Simulation summary

According to GGA-PBEsol, monoclinic In2GaAlSe4 (C2, monoclinic) ((001) biaxial strain, ε = +3%) has a mean atomic volume of 28.0 Å³ per atom.

According to PBEsol+DMFT, V3Mn (Cmmm) has a largest local d moment surviving at long times in the paramagnet of 0.202 Bohr magnetons, a largest unscreened (instantaneous) d-shell local moment of 1.996 Bohr magnetons and a quasiparticle mass renormalization of 1.296.